compound; space group; case; method; calculated VBM–CBM gap [eV]
Na2Nb5O9; No. 123; no spin; r2SCAN+rVV10; 0.00
ordered AgGa0.5Al0.5Te2; No. 82; -; DD-RSH-CAM with spin-orbit coupling; 1.76
Cu2GeS3TeZn; No. 8; -; DD-RSH-CAM with spin-orbit coupling; 1.39
Cu2MgIn2S5; C2221; -; HSE06; 1.57
AgCa3O4; No. 221; -; r2SCAN; 0.00
silver metaborate; No. 9; -; an optimally tuned hybrid with spin-orbit coupling; 4.36
Ba15CaHf4Ti12O48; R3m; -; HSE06; 4.30
AsN8Nb7O24Sr16; No. 38; -; HSE06; 1.50